First-principles data

According to LDA, a neutral N vacancy (site 4 of 6) in In4GaAlN6 (space group P3m1) (36-atom cell, from the pure elements) has a ΔEf of 2.56 eV.
According to PBE0, Sn incorporated on the Ga sublattice in Ga2S2Te (space group I4_1md, no. 109) (1 out of 12) (remark: doubtful) has a calculated widest gap in the density of states around EF of 1.449 eV.
According to PW91, AsCrInO6 (space group P312, no. 149) (remark: doubtful: it includes the strain energy of another functional's geometry) has an energy relative to the composition-weighted average of In2CrO6 and As2CrO6 in their P-31m forms of -25.65 meV/atom.
At the HSE06@PBE level, the B1 ClLi(110) surface (16.1 Å slab) shows an electron affinity of 1.27 eV.
According to PBEsol, θ-NTa has an a-axis length of 2.926 Å, a unit cell dimension c of 2.873 Å, a theoretical density of 15.20 g cm⁻³, a nearest-neighbor distance averaged over all atoms of 2.218 Å and an average bond length from Ta to its 6 closest atoms of 2.218 Å. As measured, it has a = 2.936, c = 2.886 Å (WC type). As measured, NTa (phase not stated) has a density of 14.1 g/cm³ (X-ray density).
At the PBE level, the (101) surface of SrBaH4 (space group P4/mmm) (3.5 Å film) shows a surface energy of 0.30 J/m2.
At the PBE level, ordered Sn0.5Ge0.5C (space group R3m, no. 160) shows a volume of 14.3 A^3/atom.
According to rev-vdW-DF2, a neutral vacancy on the Te sublattice (next to 3 W) in NbTe4W (space group P-6m2, no. 187) (24 atoms/cell) has a mean outward relaxation of the nearest neighbours around the defect of -0.184 Å and a largest atomic shift in the host crystal of 0.238 Å.